amorphous indium-zinc oxide (5:1 In:Zn), In atom (bonded to 6 O at 2.08 to 2.23 Å), no defects, quench #3
functional: HSE06 on r2SCAN geometries
remark: such values missed their lab check, which had only other elements; a learned potential made the glass
indium-115 quadrupolar coupling C_Q: 148 MHz

amorphous indium-gallium oxide (2:1 In:Ga), In atom (bonded to 6 O; 3.90 Å from the defect) at an O vacancy (charge 0; the missing O was bonded to 1 In and 2 Ga; nearest metals Ga at 1.5 Å, In at 2.1 Å, Ga at 2.1 Å, In at 3.0 Å and In at 3.5 Å)
functional: LAK on r2SCAN geometries
remark: such values missed their lab check, which had only other elements; a learned potential made the glass
indium-115 quadrupolar coupling C_Q: -119 MHz

amorphous 5:1:3 indium-gallium-zinc oxide, In atom (bonded to 5 O at 2.02 to 2.26 Å), no defects, quench #5
functional: HSE06 on r2SCAN geometries
remark: such values missed their lab check, which had only other elements; a learned potential made the glass
indium-115 quadrupolar coupling C_Q: -164 MHz

amorphous 1:3:6 indium-gallium-zinc oxide, In atom (bonded to 5 O; 3.53 Å from the defect) at an O vacancy holding one H (charge +1; as H on metal; the missing O was bonded to 1 Ga and 3 Zn; nearest metals Ga at 1.7 Å, Zn at 2.0 Å, Zn at 2.1 Å, Zn at 2.6 Å and Zn at 3.4 Å)
functional: LAK on r2SCAN geometries
remark: such values missed their lab check, which had only other elements; a learned potential made the glass; the sign means little, as η is near 1
indium-115 quadrupolar coupling C_Q: 138 MHz

amorphous indium-zinc oxide (2:1 In:Zn), In atom (bonded to 5 O; 2.98 Å from the defect) at interstitial H (charge -1; as H on metal; nearest metals In at 1.8 Å, Zn at 2.2 Å, Zn at 2.5 Å, In at 2.7 Å and In at 3.0 Å)
functional: HSE06 on r2SCAN geometries
remark: such values missed their lab check, which had only other elements; a learned potential made the glass; usually not the lowest form at this charge; includes a lasting rearrangement of the glass
indium-115 quadrupolar coupling C_Q: -174 MHz

amorphous In-Zn oxide (In:Zn = 1:2), In atom (bonded to 5 O; 2.75 Å from the defect) at interstitial H (charge +1; as a hydroxyl; nearest metals Zn at 2.4 Å, Zn at 2.5 Å, Zn at 2.6 Å, In at 2.7 Å and Zn at 3.0 Å)
functional: HSE06 on r2SCAN geometries
remark: such values missed their lab check, which had only other elements; a learned potential made the glass
indium-115 quadrupolar coupling C_Q: 188 MHz

amorphous In-Ga oxide (In:Ga = 1:1), In atom (bonded to 4 O and 1 H; to 5 O without the defect; 1.89 Å from the defect) at an O vacancy holding one H (charge +1; as H on metal; the missing O was bonded to 1 In and 2 Ga; nearest metals Ga at 1.6 Å, In at 2.2 Å, Ga at 2.8 Å, In at 3.4 Å and Ga at 3.6 Å)
functional: HSE06 on r2SCAN geometries
remark: such values missed their lab check, which had only other elements; a learned potential made the glass; includes a lasting rearrangement of the glass; the sign means little, as η is near 1
indium-115 quadrupolar coupling C_Q: 269 MHz

amorphous indium-zinc oxide (1:3 In:Zn), In atom (bonded to 6 O; to 5 O without the defect; 3.31 Å from the defect) at an O vacancy with one H 3.7 Å away (charge -1; as H on metal; the missing O was bonded to 4 Zn; the metals nearest to the vacant site are Zn at 1.3 Å, Zn at 1.7 Å, Zn at 1.7 Å, Zn at 2.8 Å and In at 3.3 Å)
functional: r2SCAN
remark: such values missed their lab check, which had only other elements; a learned potential made the glass; it may ionize in a larger cell; metals trap two of the electrons, and in HSE06 such forms are almost never as stable as charge +1; includes a lasting rearrangement of the glass
indium-115 quadrupolar coupling C_Q: 138 MHz
asymmetry parameter η of the electric field gradient tensor: 0.40

amorphous 2:3:1 indium-gallium-zinc oxide, In atom (bonded to 5 O; 3.50 Å from the defect) at interstitial H (charge -1; as H on metal; nearest metals In at 2.0 Å, In at 2.0 Å, Ga at 2.6 Å, Zn at 3.2 Å and In at 3.3 Å)
functional: r2SCAN
remark: such values missed their lab check, which had only other elements; a learned potential made the glass; usually not the lowest form at this charge
indium-115 quadrupolar coupling C_Q: -290 MHz
asymmetry parameter η of the electric field gradient tensor: 0.65

amorphous 3:2:1 indium-gallium-zinc oxide, In atom (bonded to 5 O at 2.07 to 2.15 Å), no defects, quench #3
functional: r2SCAN
remark: such values missed their lab check, which had only other elements; a learned potential made the glass
indium-115 quadrupolar coupling C_Q: 195 MHz
asymmetry parameter η of the electric field gradient tensor: 0.61

amorphous 3:1:1 indium-gallium-zinc oxide, In atom (bonded to 5 O at 2.09 to 2.17 Å) (the lower in coupling of 2 such), no defects, quench #8
functional: HSE06 on r2SCAN geometries
remark: such values missed their lab check, which had only other elements; a learned potential made the glass
indium-115 quadrupolar coupling C_Q: 149 MHz

amorphous indium-gallium oxide (1:5 In:Ga), In atom (bonded to 6 O; 3.65 Å from the defect) at interstitial H (charge -1; as a hydroxyl; nearest metals Ga at 2.3 Å, Ga at 2.8 Å, Ga at 2.8 Å, Ga at 2.8 Å and Ga at 3.2 Å)
functional: r2SCAN
remark: such values missed their lab check, which had only other elements; a learned potential made the glass; the structure isn't a minimum in HSE06; metals trap two of the electrons, and in HSE06 such forms are almost never as stable as charge +1
indium-115 quadrupolar coupling C_Q: 156 MHz
asymmetry parameter η of the electric field gradient tensor: 0.52

amorphous 2:1:1 indium-gallium-zinc oxide, In atom (with a share of the trapped electrons; neighbours O at 2.13, 2.18, 2.23 and 2.28 Å; H at 2.10 Å; nearest metal In at 3.02 Å; 1.98 Å from the defect) at an O vacancy holding one H (charge -1; as H on metal; the missing O was bonded to 2 In and 1 Ga; nearest metals In at 2.0 Å, In at 2.1 Å, Ga at 2.1 Å, Zn at 2.7 Å and Zn at 3.2 Å)
functional: HSE06 on r2SCAN geometries
remark: such values missed their lab check, which had only other elements; a learned potential made the glass; it may ionize in a larger cell; metals trap two of the electrons, and in HSE06 such forms are almost never as stable as charge +1
indium-115 quadrupolar coupling C_Q: 213 MHz
asymmetry parameter η of the electric field gradient tensor: 0.27

amorphous 2:1:2 indium-gallium-zinc oxide, In atom (neighbours O at 2.09, 2.10, 2.14, 2.16 and 2.18 Å; nearest metal Zn at 2.96 Å; 2.33 Å from the defect) at an O vacancy (charge +2; the missing O was bonded to 3 In; nearest metals In at 2.3 Å, In at 2.4 Å, In at 2.5 Å, Zn at 3.2 Å and In at 3.4 Å)
functional: r2SCAN
remark: such values missed their lab check, which had only other elements; a learned potential made the glass; includes a lasting rearrangement of the glass; the sign means little, as η is near 1
indium-115 quadrupolar coupling C_Q: 262 MHz
asymmetry parameter η of the electric field gradient tensor: 0.90

amorphous 2:1:3 indium-gallium-zinc oxide, In atom (bonded to 5 O; 3.90 Å from the defect) at interstitial H (charge +1; as a hydroxyl; nearest metals Ga at 2.5 Å, In at 2.5 Å, Ga at 2.8 Å, Zn at 2.9 Å and In at 2.9 Å)
functional: LAK on r2SCAN geometries
remark: such values missed their lab check, which had only other elements; a learned potential made the glass
indium-115 quadrupolar coupling C_Q: -152 MHz

amorphous 4:1:1 indium-gallium-zinc oxide, In atom (with a share of the trapped electrons; neighbours O at 2.17, 2.20, 2.23 and 2.37 Å; nearest metal In at 2.81 Å; 2.63 Å from the defect) at interstitial H (charge -1; as a hydroxyl; nearest metals In at 2.6 Å, In at 2.6 Å, In at 2.7 Å, Ga at 3.1 Å and In at 3.1 Å)
functional: HSE06 on r2SCAN geometries
remark: such values missed their lab check, which had only other elements; a learned potential made the glass; metals trap two of the electrons, and in HSE06 such forms are almost never as stable as charge +1; includes a lasting rearrangement of the glass
indium-115 quadrupolar coupling C_Q: -283 MHz
asymmetry parameter η of the electric field gradient tensor: 0.72

amorphous In-Ga oxide (In:Ga = 3:1), In atom (bonded to 6 O at 2.10 to 2.46 Å), defect-free, quenched sample 5
functional: HSE06 on r2SCAN geometries
remark: such values missed their lab check, which had only other elements; a learned potential made the glass; the sign means little, as η is near 1
indium-115 quadrupolar coupling C_Q: 209 MHz

InGaZnO4 (amorphous, low density, 5.53 g/cm³), In atom (bonded to 6 O; 3.21 Å from the defect) at an O vacancy with one H 2.2 Å away (charge -1; as H on metal; the missing O was bonded to 2 In and 1 Ga; the metals nearest to the vacant site are In at 1.4 Å, In at 1.9 Å, Ga at 2.9 Å, Zn at 3.0 Å and Ga at 3.1 Å)
functional: r2SCAN
remark: such values missed their lab check, which had only other elements; a learned potential made the glass; it may ionize in a larger cell; metals trap two of the electrons, and in HSE06 such forms are almost never as stable as charge +1
indium-115 quadrupolar coupling C_Q: 265 MHz
asymmetry parameter η of the electric field gradient tensor: 0.74

amorphous In-Ga oxide (In:Ga = 1:2), In atom (bonded to 6 O at 2.14 to 2.23 Å), defect-free, quenched sample 5
functional: HSE06 on r2SCAN geometries
remark: such values missed their lab check, which had only other elements; a learned potential made the glass
indium-115 quadrupolar coupling C_Q: -152 MHz

amorphous In-Ga-Zn oxide (In:Ga:Zn = 1:1:2), In atom (bonded to 6 O at 2.13 to 2.39 Å), defect-free, quenched sample 8
functional: HSE06 on r2SCAN geometries
remark: such values missed their lab check, which had only other elements; a learned potential made the glass
indium-115 quadrupolar coupling C_Q: 135 MHz

non-crystalline In2O3, In atom (neighbours O at 2.09, 2.13, 2.15, 2.28, 2.31 and 2.35 Å; nearest metal In at 3.16 Å; 2.55 Å from the defect) at interstitial H (charge +1; as a hydroxyl; nearest metals In at 2.6 Å, In at 2.6 Å, In at 2.6 Å, In at 2.7 Å and In at 2.8 Å)
functional: HSE06 on r2SCAN geometries
remark: such values missed their lab check, which had only other elements; a learned potential made the glass
indium-115 quadrupolar coupling C_Q: -194 MHz
asymmetry parameter η of the electric field gradient tensor: 0.81